| Crystal | Symmetry | Case | Method | Remark | Result |
|---|---|---|---|---|---|
| rhombohedral RhTa<sub>8</sub> | R-3 | (10-11) surface | r2SCAN | - | surface energy 2.78 J/m2 |
| LiCuGa2Te4 | I-4 | - | r2SCAN+rVV10 | - | magnetic moment 0.00 μB/atom |
| monoclinic ICl | P2<sub>1</sub>/c | - | r2SCAN+rVV10 | - | magnetic moment 0.00 μB/atom |
| Li2Mg6Al | C2/m | (132) surface | r2SCAN | perhaps lowered by a distortion | surface energy 0.64 J/m2 |